PET-OMat-S (machine-learned potential) run on rhombohedral MnRh2Al4 (R-3m, no. 166) finished: lowest optical phonon at the zone centre (negative if imaginary) = 107.5 cm⁻¹
EAM (force field) run on hexagonal MgCu5 (P-62m, no. 189) finished: lowest optical phonon at the zone centre (negative if imaginary) = 101.6 cm⁻¹